First-principles data

Q: What does DFT (LDA) give for tetragonal AlTaO₄ [I4̄m2, tetragonal] (on the lattice of ScTaO4)?
A: The calculated minimum direct energy gap is 2.469 eV.

Q: What does DFT (r2SCAN) give for hexagonal MgZrInC [P6̄m2, hexagonal]?
A: The electronic density of states near the Fermi level (within about 0.2 eV) is 0.295 states/eV per atom.

Q: What does DFT (r2SCAN) give for tetragonal Au₃In₃N₂P₂ [P4mm, tetragonal]?
A: The calculated energy gap is 0.00 eV.

Q: What does DFT-PBEsol give for tetragonal BaSrW₂O₈ [I4̄, tetragonal]?
A: The C13 is 44.83 GPa, the C33 is 90.64 GPa, the C44 is 28.42 GPa, the νH is 0.315, the speed of sound (longitudinal, polycrystalline) is 4.037 km s⁻¹ and the S-wave velocity of the polycrystalline material is 2.098 km s⁻¹.

Task: estimate the DFT (LDA) result for monoclinic InGaAl₂SbAs₃ [Pm, monoclinic].
Answer: cell volume per atom 25.0 Å³/atom

Task: estimate the CHGNet 0.3.0 (machine-learned potential) result for matlockite (PbFCl) [P4/nmm, tetragonal] (-2.25% biaxial strain in the (001) plane) (remark: without LO-TO splitting).
Answer: highest optical phonon frequency at Γ 342 1/cm

Task: estimate the DFT (r2SCAN) result for rock-salt NaBr [Fm-3m].
Answer: cell parameter a 5.932 Å, mass density 3.274 g/cm^3, average distance from each atom to its closest neighbor 2.966 Å, shortest Br nearest-neighbour distance 2.966 Å and largest Br–ligand distance in the first coordination shell 2.966 Å
In experiments on it, a = 5.96 Å (rock-salt (B1), 298 K) and the density is 3.2 g/cm³ (single crystal, 293 K).

Q: What does SevenNet-0 (machine-learned potential) give for cubic WS₃ [Pm3̄m, cubic] (remark: without LO-TO splitting)?
A: The highest optical phonon frequency at Γ is 288 1/cm.

Task: estimate the BLYP+D4 result for triclinic SiO₂ [P1, triclinic].
Answer: relative total energy (C2 phase taken as zero) 0.00 meV/atom

Task: estimate the PET-OMAD-S (machine-learned potential) result for WMo [Cmmm] (+0.75% biaxial strain in the (010) plane).
Answer: lowest optical-branch frequency at the BZ center (negative for an imaginary mode) 145.2 1/cm

Task: estimate the PBE+D3(BJ) result for orthorhombic GeSiO₄ [Cmmm, orthorhombic] (-2% uniaxial strain along [001]).
Answer: calculated minimum direct energy gap 3.171 eV

Q: What does DFT-PBE give for monoclinic Cu₃Sc₂AlO₆ [C2/m, monoclinic] (remark: doubtful)?
A: The hole conductivity effective mass (directional harmonic mean) is 2.913 m_e.